Computed values

NiCr2Te2 (Ibam)
functional: r2SCAN+rVV10
absolute local spin moment on Cr including SOC: 3.32 Bohr magnetons

Li2Ba3TaO6 (P-3m1)
functional: DFT (r2SCAN)
total spin mag. moment incl. SO coupling: 0.54 μB per formula unit